First-principles data

| Formula | System | Functional | Remark | Result |
|---|---|---|---|---|
| hydroxylated monoclinic ZrO$_{2}$ ($\bar{1}$11) surface with a bridging OH density of 4.5 nm⁻² | reaction [C5H7O2]* + MoO2Cl2 → Cl* + [C5H7O2]MoO2Cl* at a full inhibitor layer of acetylacetone (enol) (bound by Hacac + OH* → C5H7O2* + H2O; 3.0 per nm²), 1.33 nm² supercell | optB88-vdW//r2SCAN+rVV10 | not checked against measurements; an unconfirmed saddle | transition-state energy (relative to the separated reactants) 0.23 eV; activation barrier (from the adsorbed state) 0.96 eV |
| amorphous Al$_{2}$O$_{3}$ with 7.2 OH/nm² | reaction O-[C2H6ClSi]* + MoCl5 → O-MoCl4* + [C2H6ClSi]Cl at a full inhibitor layer of dichlorodimethylsilane (bound by SiMe2Cl2 + H* → SiC2H6Cl* + HCl; 3.6 per nm²), less one molecule per cell,, 1.11 nm² supercell | HSE06-D3(BJ)//r2SCAN+rVV10 | not checked against measurements; an unconfirmed saddle; one patch of a glass that a learned potential made; the slab has a lower form | transition-state energy (relative to the separated reactants) 0.49 eV; activation barrier (from the adsorbed state) 1.36 eV |
| amorphous Si$_{3}$N$_{4}$ surface with 4.3 NH$_{2}$ nm⁻² and 4.3 NH nm⁻² | reaction Ru(dmbd)(CO)3 → Ru(dmbd)(CO)2* + CO (Ru(dmbd)(CO)3 = tricarbonyl(2,3-dimethylbutadiene)ruthenium) at a full inhibitor layer of acetic acid (bound by AcOH + NH2* → C2H3O2* + NH3; 4.3 per nm²), less one molecule per cell,, 1.16 nm² supercell | optB88-vdW//r2SCAN+rVV10 | not checked against measurements; an unconfirmed saddle; its edge-sharing tetrahedra may be unusually reactive; one patch of a glass that a learned potential made; the slab has a lower form | transition-state energy (relative to the separated reactants) 0.98 eV; activation barrier (from the adsorbed state) 1.93 eV; shift of the transition-state energy by the inhibitor (inhibited less uninhibited surface, each at its best site) 0.22 eV |
| amorphous SiO2 with 4.1 OH per nm² | reaction O-[C5H15N2Si]* + MoO2Cl2 → O-MoOCl2(O[C5H15N2Si])* at a full inhibitor layer of tris(dimethylamino)(methyl)silane (bound by SiMe(NMe2)3 + H* → SiC5H15N2* + C2H7N; 1.4 per nm²), less one molecule per cell,, 1.45 nm² cell | rev-vdW-DF2//r2SCAN+rVV10 | not checked against measurements; one patch of a glass that a learned potential made; the slab has a lower form | transition-state energy (relative to the separated reactants) 1.48 eV; activation barrier (from the adsorbed state) 2.15 eV; reaction energy (from the separated reactants to the adsorbed products) -0.03 eV |
| amorphous HfO$_{2}$ with 6.7 OH/nm² | reaction Hf(NMe2)4 → HfC8H24N4(H)* (in which the surface's O-H bond parts, with what it took from the surface in brackets; Hf(NMe2)4 = tetrakis(dimethylamido)hafnium) at a full inhibitor layer of methanethiol (bound by MeSH + OH* → CH3S* + H2O; 3.3 per nm²), 1.19 nm² supercell | r2SCAN+rVV10 | not checked against measurements; from a constrained structure, not a true saddle; one patch of a glass that a learned potential made | transition-state energy (relative to the separated reactants) -1.29 eV; shift of the transition-state energy by the inhibitor (inhibited less uninhibited surface, each at its best site) 1.16 eV |
| bare Ru(0001) | reaction RuCp2 → C10H9Ru* + H* (by C-H scission; RuCp2 = bis(cyclopentadienyl)ruthenium) at a full inhibitor layer of aniline (bound by aniline → C6H6N* + ½ H2; 1.9 per nm²), less one molecule per cell,, 1.57 nm² cell | r2SCAN+rVV10 | not checked against measurements | transition-state energy (relative to the separated reactants) -1.60 eV; activation barrier (from the adsorbed state) 0.80 eV; shift of the transition-state energy by the inhibitor (inhibited less uninhibited surface, each at its best site) 0.48 eV; reaction energy (from the separated reactants to the adsorbed products) -2.16 eV |
| bare molybdenum(110) | reaction Mo(NtBu)2(NMe2)2 → Mo(NtBu)2(NMe2)* + NMe2* (Mo(NtBu)2(NMe2)2 = bis(tert-butylimido)bis(dimethylamido)molybdenum) at a full inhibitor layer of pyridine (bound by pyridine → C5H4N* + ½ H2; 4.6 per nm²), less one molecule per cell,, 1.54 nm² supercell | rev-vdW-DF2//r2SCAN+rVV10 | not checked against measurements; from a constrained structure, not a true saddle; the top may be a constrained point on the way into the layer | transition-state energy (relative to the separated reactants) 1.66 eV; shift of the transition-state energy by the inhibitor (inhibited less uninhibited surface, each at its best site) 5.67 eV |
| bare tungsten(110) | reaction Hf(NMe2)4 → Hf(NMe2)3* + NMe2* (Hf(NMe2)4 = tetrakis(dimethylamido)hafnium) at a full inhibitor layer of (dimethylamino)trimethylsilane (bound by SiMe3(NMe2) → SiC5H14N* + ½ H2; 2.0 per nm²), 1.48 nm² supercell | rev-vdW-DF2//r2SCAN+rVV10 | not checked against measurements; an unconfirmed saddle; other bonds change too; the inhibitors move aside, over an unknown barrier | transition-state energy (relative to the separated reactants) 1.26 eV; activation barrier (from the adsorbed state) 1.83 eV; shift of the transition-state energy by the inhibitor (inhibited less uninhibited surface, each at its best site) 4.26 eV |
| bare Cu(111) | reaction Hf(OtBu)4 → C16H35HfO4* + H* (by C-H scission; Hf(OtBu)4 = tetrakis(tert-butoxo)hafnium) at a full inhibitor layer of acetic acid (bound by AcOH → C2H3O2* + ½ H2; 6.7 per nm²), less one molecule per cell,, 1.48 nm² cell | rev-vdW-DF2//r2SCAN+rVV10 | not checked against measurements; the inhibitors move aside, over an unknown barrier | transition-state energy (relative to the separated reactants) 1.53 eV; activation barrier (from the adsorbed state) 2.16 eV; shift of the transition-state energy by the inhibitor (inhibited less uninhibited surface, each at its best site) 1.06 eV; reaction energy (from the separated reactants to the adsorbed products) 1.17 eV |
| amorphous Ta$_{2}$O$_{5}$ with 4.7 OH/nm² | reaction [C2H3O2]* + MoO2Cl2 → Cl* + [C2H3O2]MoO2Cl* at a full inhibitor layer of acetic acid (bound by AcOH + OH* → C2H3O2* + H2O; 3.9 per nm²), less one molecule per cell,, 1.27 nm² supercell | ωB97M-V//r2SCAN+rVV10 | not checked against measurements; one patch of a glass that a learned potential made; the slab has a lower form | transition-state energy (relative to the separated reactants) -1.14 eV; activation barrier (from the adsorbed state) 0.67 eV |
| hydrogen-free silicon oxycarbide glass with 9 atomic percent carbon (simulated as Si$_{42}$C$_{10}$O$_{64}$) | reaction Si-O + HCl → Si-Cl + H-O of one molecule with one Si-O bond, one typical bond, r = 1.66 Å, θ(Si–O–Si) = 129°, nearest neighbors of attacked Si: 3 O and 1 C, of leaving O: 2 Si | rev-vdW-DF2 on r2SCAN+rVV10 geometries | barely checked against measurements; the glass is a bond-switching model; probably about 0.2 eV too low, to judge by coupled cluster on molecules | transition-state energy (relative to the free gas and the empty glass) 1.77 eV; activation barrier (from the molecule's lowest state beside the bond) 2.17 eV |
| clean TiN (100) facet | reaction [C2H5O]* + Ru(dmbd)(CO)3 → [C2H5O]Ru(dmbd)(CO)2* + CO (Ru(dmbd)(CO)3 = tricarbonyl(2,3-dimethylbutadiene)ruthenium) at a full inhibitor layer of ethanol (bound by EtOH → C2H5O* + ½ H2; 6.7 per nm²), less one molecule per cell,, 1.78 nm² supercell | r2SCAN+rVV10 | not checked against measurements; a higher saddle may lie on the way; an unconfirmed saddle | transition-state energy (relative to the separated reactants) 2.00 eV |
| a-SiBCN containing 8 at.% H (Si$_{28}$B$_{24}$N$_{54}$C$_{8}$H$_{10}$ cell) | reaction B-N + HF → B-F + H-N of one molecule with one B-N bond, at one 1.45 Å bond picked for a low transition state and for a low product, with the attacked B bonded to 3 N, and the leaving N to 1 H and 2 B at angles of 104° and 118° to the bond | PBE0-D3(BJ) on r2SCAN+rVV10 geometries | barely checked against measurements; the glass is a bond-switching model; this glass's gap and easiest reactions may be those of defects; probably about 0.2 eV too low, to judge by coupled cluster on molecules; the highest of 2 saddles; the attacked bond doesn't fully break | transition-state energy (relative to the free gas and the empty glass) -0.48 eV; activation barrier (from the molecule's lowest state beside the bond) 0.14 eV |
| amorphous MoO$_{3}$ with 4.1 OH/nm² (model of the native oxide on Mo) | reaction SiMe3(NMe2) → SiMe3* + NMe2* (SiMe3(NMe2) = (dimethylamino)trimethylsilane), 1.46 nm² supercell | HSE06-D3(BJ)//r2SCAN+rVV10 | r2SCAN+rVV10 missed its lab check on barriers; one patch of a glass that a learned potential made | transition-state energy (relative to the separated reactants) 0.38 eV |
| Hf$_{2}$Si$_{2}$O$_{5}$N$_{2}$ in the amorphous state | reaction Hf-N + NH3 → Hf-NH2 + H-N of one molecule with one Hf-N bond, one typical site, bond length 2 Å, attacked Hf bound to 5 O and 1 N, leaving N bound to 2 Si and 1 Hf with angles of 100° and 139° to that bond | r2SCAN+rVV10 | barely checked against measurements; a learned potential made the glass; other bonds change too; probably about 0.2 eV too low, to judge by coupled cluster on molecules; the search is unsure in glasses with a metal; the attacked bond doesn't fully break; a higher saddle may lie on the way | transition-state energy (relative to the free gas and the empty glass) 1.68 eV |